Simulation summary

With HISS, we obtain for a V_Si defect in the near-interface region of SiO2-on-Si0.75Ge0.25(001) with Si0.75Ge0.25 pseudomorphically strained to Si (0.6 Å into the Si0.75Ge0.25 from interface 2, at a site bonded to 2 O + 2 Si) (remark: one site in one model; one charge is only metastable; includes a wider rearrangement of the stack; not converged with the cell's size; the same calculation in HSE06 missed its lab check) a transition level above valence band of Si0.75Ge0.25 (0/-1) of 1.92 eV and a transition level above valence band of Si0.75Ge0.25 (0/-2) of 1.51 eV.
Calculations on [MoO2(C4H3O5)(OH)]2- in aqueous media (distorted octahedral, singlet, ligand bound by 1 alcohol O and 2 carboxyl O; ligand, in any protonation state: L-malate) with ωB97M-V/SMD//B3LYP-D4 with no outer waters yield an intrinsic atomic orbital charge on Mo of 1.85 e, an intrinsic atomic orbital charge on the L-malate ligand of -2.05 e, a mean intrinsic atomic orbital charge per oxo ligand of -0.68 e, an intrinsic atomic orbital charge on the hydroxide ligand of -0.44 e and an intrinsic atomic orbital charge on the most positive H of 0.398 e.
Calculations on interstitial F in amorphous InGaZnO4 (at a site where it rests at charge -1 as a fluoride ion, with F bonded to Zn at 2.11 Å, In at 2.25 Å, In at 2.26 Å, Fermi level at the conduction band minimum, against ½F2) with hybrid DFT (HSE06) (remark: a learned potential made the glass; not checked against measurements; one site in one model) yield a formation energy (charge -1) of -2.93 eV.
With rev-vdW-DF2//r2SCAN+rVV10, we obtain for the etch step (*Ge)2(*GeCl)GeCl → (*Ge)2GeCl2 + *Ge (Cl moving from its neighbour; once the site has reacted with 1 Cl2) on bare Ge(100) slab with p(2×2) buckled dimer rows (1.28 nm² cell) (remark: r2SCAN+rVV10 missed its lab check on barriers) an activation barrier of 1.24 eV.
Calculations on HCl-mediated Si–O bond scission in the SiO2 model cluster Si(OSiH3)(OH)2-OSiH3 in water (3 further explicit waters, etchant at 1 mol/L, its parts already together, associative path) with LC-ωPBE-D3(BJ)/SMD//B3LYP-D4 (remark: this method missed its lab check; in ωB97M-V/SMD it lies below a neighboring minimum, so is no barrier from that side) yield a Gibbs energy of the first transition state relative to the separated reactants (Si-Cl forms and 2 H transfers, 25 °C) of 78.8 kJ/mol.
Calculations on the gas-phase EI fragmentation pathway Co(O)H + e⁻ → CoH + O⁺ + 2e⁻ with CCSD(T)//ωB97X-D3(BJ) (remark: not checked against measurements; some of this molecule's thresholds have a large triples correction; spin-contaminated) yield a thermochemical threshold energy at 0 K of 17.78 eV.
With PBE0-D3(BJ)/SMD//B3LYP-D4 with no outer waters, we obtain for the aqueous conversion of [TiO(C2H3O2)2(H2O)2] (distorted pentagonal bipyramidal, singlet, ligand bound by 4 carboxyl O) to [Ti(C2H3O2)(C2H4O2)(OH)3] (octahedral, singlet, ligand bound by 3 carboxyl O, protonated at carboxyl O) (balanced by liquid water; ligand, in any protonation state: acetate) (remark: not checked against measurements) a standard Gibbs energy change at 25 °C of -0.2 kJ/mol.
With RPBE//rev-vdW-DF2, we obtain for the decomposition of adsorbed SiBrCl3 to adsorbed SiBrCl2 and adsorbed Cl on silicon-terminated TiSi(210) (indexed with b < c < a) an energy of the transition state relative to the gas-phase reactant of 0.73 eV.
With r2SCAN+rVV10, we obtain for t-HfO2:Y (P42/nmc) with 6.25% Y on the cation sublattice and 1.56% charge-compensating V_O on the O sublattice (clamped to the polar phase's (001) plane at -2% biaxial strain, in its own lowest orientation, one quasi-random Hf30Y2O63 cell) an effective coordination number of Y of 7.8, a mean bond length of Y of 2.299 Å, an effective coordination number of Hf of 6.8, a mean bond length of Hf of 2.132 Å, an effective coordination number of O of 3.5 and a mean bond length of O of 2.142 Å.
With a collision-limit estimate on ωB97M(2)//PBE0-D3(BJ), we obtain for the gas-phase reaction GeH3(OtBu) → GeH2(OtBu) + H (remark: not checked against measurements) a log10 of an upper bound on the high-pressure rate constant in s⁻¹ (200 °C) of -21.5, a log10 of an upper bound on the high-pressure rate constant in s⁻¹ (300 °C) of -14.8 and a log10 of an upper bound on the high-pressure rate constant in s⁻¹ (400 °C) of -10.1.
Calculations on gaseous MoCl(OMe) (name: chloro(methoxo)molybdenum) with ωB97M-V without VV10//ωB97X-D3(BJ) (remark: not checked against measurements) yield a mean static electronic polarizability of 11.8 Å³.
With HSE06 on r2SCAN+rVV10 geometries, we obtain for antipolar orthorhombic (Pbca) Hf0.5Zr0.5O2 with Y on 6.25% of the cation sites and compensating vacancies on 1.56% of the O sites (clamped to the polar phase's (111) plane at +2% biaxial strain, in its own lowest orientation, one quasi-random Hf15Zr15Y2O63 cell) (remark: not checked against measurements) an energy relative to the polar Pca21 film of -2.0 meV per formula unit.
Calculations on the point defect N_{O} in wurtzite ZnO (charge +1, spin 1, about C1 symmetry, nucleus: O with 4 Zn at 1.96 to 1.99 Å, 3.15 Å from the atom with the most spin) with PBEsol on HSE06 geometries (remark: this charge is never the stable one) yield an isotropic ¹⁷O hyperfine coupling a of -1.79 MHz, an axial ¹⁷O hyperfine coupling b (A∥ = a + 2b) of -4.00 MHz, a quadrupole coupling eQVzz/h of ¹⁷O of -0.78 MHz and a net spin on the atom (in its Voronoi cell) of 0.046 electrons.
With rev-vdW-DF2, we obtain for Al(CH3)Br2* dissociation to Al(CH3)Br* + Br* at the (111) surface of molybdenum (remark: this method missed its lab check) an activation barrier from the adsorbed reactant of 0.18 eV and an energy of the transition state relative to the gas-phase reactant of -3.54 eV.
Calculations on the aqueous cleavage of the Si-O bond of Si(C3H7)(OH)2-OSiH3 (a cluster model of a low-k film or a silane's monolayer) by HF with H3O⁺ (3 further explicit waters, etchant at 1 mol/L, its parts already together, associative path) with ωB97M-V/C-PCM//B3LYP-D4 (remark: this method missed its lab check; in ωB97M-V/SMD it lies below a neighboring minimum, so is no barrier from that side) yield a Gibbs energy of the third transition state relative to the separated reactants (Si-O breaks, 25 °C) of 46.9 kJ/mol.
Calculations on single Fe atom on free-standing monolayer 1H-MoSe2 with one Se of the top layer substituted by O (where it lands from above, in a periodic sheet of 81 atoms) with r2SCAN+rVV10 yield a highest filled level relative to the vacuum (on the atom's side) of -4.42 eV and a lowest empty level relative to the vacuum (on the atom's side) of -4.04 eV.
Calculations on cubic Laves phase LaRh2 (r2SCAN structure) with LAK + Boltzmann transport with a constant mean free path (remark: not checked against measurements) yield a transverse orbital magnetoresistance Δρ/ρ (averaged over three axes, with field times mean free path at 100 T nm) of 1.9 %, a transverse orbital magnetoresistance Δρ/ρ (averaged over three axes, with field times mean free path at 1000 T nm) of 52 %, a longitudinal orbital magnetoresistance Δρ/ρ (averaged over three axes, with field times mean free path at 100 T nm) of 0.60 % and a longitudinal orbital magnetoresistance Δρ/ρ (averaged over three axes, with field times mean free path at 1000 T nm) of 10 %.
With PBEsol ΔSCF on r2SCAN+rVV10 geometries, we obtain for a surface Al atom (bonded to 6 Ru and 4 Al, and to Ga of the adsorbate; 0.1 Å below the adsorbate-free surface's top heavy atom; one of 2 alike) beside reacted GaEt3 (split into C2H5Ga (on Al and Ru) and 2 × C2H5 (on Ru)) on bare RuAl(110) (coverage 1.00 per nm²) (remark: its lab check passed, but had no case like this; other products may be lower) a core-level Al 2p3/2 binding-energy shift (relative to the substrate's own line) of 0.71 eV.
Calculations on the reaction Ir(CH2CHCH2)2(CH2CCH2)* → Ir(CH2CHCH2)2* + CH2CCH2* on Ir(111) with optB88-vdW//rev-vdW-DF2 (remark: this method puts whole depositions too far uphill) yield a reaction energy (each species adsorbed separately) of -0.26 eV.
Calculations on the point defect O_{C} in cubic diamond (C) (in its lowest form at each charge) with hybrid DFT (HSE06) yield a change in formation energy at a hydrostatic volume change of -1.5% (charge -1, Fermi level at the valence band top) of 209 meV, a change in formation energy at a hydrostatic volume change of +1.5% (charge -1, Fermi level at the valence band top) of -208 meV, a change in formation energy at -2% biaxial strain in the (001) plane in the most favourable orientation (charge -1, Fermi level at the valence band top) of -41 meV, a change in formation energy at +2% biaxial strain in the (001) plane in the most favourable orientation (charge -1, Fermi level at the valence band top) of -943 meV, a change in formation energy at -1% strain under uniaxial stress along [110] in the most favourable orientation (charge -1, Fermi level at the valence band top) of -125 meV and a change in formation energy at +1% strain under uniaxial stress along [110] in the most favourable orientation (charge -1, Fermi level at the valence band top) of -255 meV.
Calculations on the reaction [CH3S]* + HfCl4 → Cl* + [CH3S]HfCl3 at a full inhibitor layer of methanethiol (bound by MeSH → CH3S* + ½ H2; 6.3 per nm²) on clean Ru(0001) (1.57 nm² cell, gas at 10 Pa) with transition-state theory on r2SCAN+rVV10 (remark: not checked against measurements; a higher saddle may lie on the way; from a constrained structure, not a true saddle; the separated products may be too high; with estimated vibrations) yield a log10 of the net rate per site in s⁻¹, ignoring competing reactions (150 °C) of -7.4, a log10 of the net rate per site in s⁻¹, ignoring competing reactions (250 °C) of -4.5 and a log10 of the net rate per site in s⁻¹, ignoring competing reactions (350 °C) of -2.9.
With optB88-vdW//rev-vdW-DF2, we obtain for CH3CH2CH3 adsorbed on Cu(111) (remark: the same calculation in rev-vdW-DF2 missed its lab check on binding energies) a harmonic free energy of adsorption at 10 Pa (200 °C) of 0.66 eV, a harmonic free energy of adsorption at 10 Pa (300 °C) of 0.87 eV and a harmonic free energy of adsorption at 10 Pa (400 °C) of 1.08 eV.
With DFT (r2SCAN), we obtain for an O atom (bonded to 4 Zn at 1.91 to 2.07 Å) in amorphous In-Zn mixed oxide with a molar In-to-Zn ratio of 1:3 (defect-free, quenched sample 3) (remark: such values missed their lab check; a learned potential made the glass) a quadrupole coupling C_Q of ¹⁷O of 1.54 MHz and a field-gradient asymmetry η of 0.64.
With scalar-relativistic Hartree-Fock, we obtain for the Kr–Mo pair (neutral atoms, isolated) (lowest electronic state found, relative to the separate atoms) (remark: not checked against measurements) an interaction energy (0.7 Å apart) of 743.4 eV, an interaction energy (0.8 Å apart) of 470.8 eV, an interaction energy (0.9 Å apart) of 306.4 eV, an interaction energy (1 Å apart) of 202.4 eV, an interaction energy (1.1 Å apart) of 135.7 eV and an interaction energy (1.2 Å apart) of 91.87 eV.